Computed values

| Formula | Space group | Functional | Lowest optical phonon at the zone centre (negative if imaginary) [cm⁻¹] |
|---|---|---|---|
| Al1 Pd2 Y1 | No. 194 | r2SCAN | 74.77 |